Calculated properties

## amorphous HfO2 with 6.7 OH per nm², reaction Hf(NMe2)4 → HfC8H24N4(H)* (in which the surface's O-H bond parts, with what it took from the surface in brackets; Hf(NMe2)4 = tetrakis(dimethylamido)hafnium) at a full inhibitor layer of butanoic acid (bound by nPrCOOH + OH* → C4H7O2* + H2O; 5.0 per nm²), less one molecule per cell,, 1.19 nm² cell
rev-vdW-DF2//r2SCAN+rVV10 results
remark: not checked against measurements; a product has no bond to the surface, and might desorb; one patch of a glass that a learned potential made
energy change of reaction from isolated reactants to adsorbed products: 0.07 eV